Simulation summary

a-In–Ga–Zn–O with cation ratio In:Ga:Zn = 4:1:1, H atom (neighbours In at 2.01 Å (which has 5 O), In at 2.02 Å (4 O), In at 2.41 Å (5 O); nearest O at 2.80 and 2.81 Å) at an O vacancy holding one H (charge -1; as H on metal; the missing O was bonded to 3 In; nearest metals In at 2.0 Å, In at 2.1 Å, In at 2.3 Å, In at 3.1 Å and In at 3.3 Å) by r²SCAN (remark: such values missed their lab check, which had only other elements; a learned potential made the glass; metals trap two of the electrons, and in HSE06 such forms are almost never as stable as charge +1; includes a lasting rearrangement of the glass) => ²H NMR quadrupolar coupling parameter C_Q 0.041 MHz, asymmetry parameter of the nuclear quadrupole interaction 0.41
an As vacancy with added H near the interface of Al2O3 on cation-terminated In0.5Ga0.5As(001), 7.9 Å into the In0.5Ga0.5As from interface 1, the upper cation-terminated (001) face of In0.5Ga0.5As against Al2O3 by TASK (remark: one site in one model; one charge is only metastable; the same calculation in HSE06 missed its lab check) => thermodynamic charge transition level ε(+2/0) referenced to the In0.5Ga0.5As valence band maximum -0.08 eV, thermodynamic charge transition level ε(+1/0) referenced to the In0.5Ga0.5As valence band maximum -0.35 eV
orthorhombic (Pca2_1) Hf0.5Zr0.5O2(001) ferroelectric capacitor with Ti-terminated TiN(111) electrodes at zero bias, film: 8 cation layers of ordered alloy, electrodes: rock-salt TiN strained to film, model: abrupt and single-domain, P reference: cubic fluorite, top interface: 1/2 H added per outermost cation, P direction: toward top by r²SCAN+rVV10 (remark: not checked against measurements; the reference film became distorted at an interface; includes any change in the interface's reconstruction) => energy change from the stoichiometric interface, relative to H2 at 0 K, uncorrected -0.65 eV per H added
adsorbate-free α-Al2O3(1-102), recoil ejection of O from the surface, 13.66 eV O recoil perpendicular to and away from the surface, site 0.92 Å below the outermost atom, 4 O–Al surface bonds, cell area 1.22 nm², 0 K, one run by r²SCAN molecular dynamics => net upward shift of the oxygen atom 4.26 fs into the trajectory 0.54 Å, net upward shift of the oxygen atom 8.84 fs into the trajectory 1.07 Å, net upward shift of the oxygen atom 13.08 fs into the trajectory 1.52 Å, net upward shift of the oxygen atom 18.97 fs into the trajectory 2.05 Å, net upward shift of the oxygen atom 26 fs into the trajectory 2.58 Å, net upward shift of the oxygen atom 32.81 fs into the trajectory 3.03 Å